r2SCAN+SOC predicts that HfNb<sub>5</sub>C<sub>3</sub>N<sub>3</sub> [P3m1, #156] has a DOS within ~0.4 eV of E<sub>F</sub> of 0.310 states/eV per atom.
PET-MAD-S 1.6 (machine-learned potential) gives TiV<sub>2</sub>Ru [Immm, #71] a ΔH<sub>f</sub> of -0.41 eV atom⁻¹.
PBEsol+DMFT gives Zr6MoSn [Pm-3] a calculated electronic band gap of 0.00 eV.
SCAN gives AlBNP [P3m1, #156] (-3% uniaxial strain along [1-100]) a volume per atom of 11.2 Å^3/atom.
PET-MAD-S 1.6+D3(BJ) (machine-learned potential) predicts that MgCdSTe [Pmm2, #25] (-3% biaxial strain in the (001) plane) has a volume per atom of 27.7 Å^3/atom.
DFT-HSE06 gives TiNb<sub>2</sub>MoN<sub>4</sub> [Pmm2, #25] a DOS within ~0.2 eV of E<sub>F</sub> of 0.107 states/eV per atom.
M06-2X gives Sr3Ca3GeO8 [C2/m] (+3% biaxial strain in the (001) plane) a calculated lowest direct band-gap energy E<sub>dir</sub> of 6.033 eV.
r2SCAN+rVV10 predicts that Y<sub>4</sub>Ru<sub>3</sub>In [P4/mmm, #123] (remark: doubtful: it includes the strain energy of another functional's geometry) has a ΔH<sub>f</sub> of -0.39 eV atom⁻¹.